Calculated properties

According to rev-vdW-DF2, the reaction SiHF* → SiH* + F* on Mo(321) has a F-Si distance in the transition state (breaking bond) of 2.07 Å, a magnitude of the transition state's imaginary frequency (rigid slab) of 185 cm-1, a net Bader charge on the adsorbate in the transition state of -0.84 e and a zero-point correction to the forward barrier of -0.02 eV.

At the rev-vdW-DF2 level, the reaction SiFI2* → SiI2* + F* on Si/Ti-terminated C54-TiSi2(131) (axes a < b < c) (remark: the barrier may be far too high, as the path may not begin at the reactant's lowest pose; further bonds break past the saddle) shows a F-Si distance in the transition state (breaking bond) of 2.47 Å, a magnitude of the transition state's imaginary frequency (rigid slab) of 102 cm-1, a net Bader charge on the adsorbate in the transition state of -0.93 e and a zero-point correction to the forward barrier of -0.02 eV.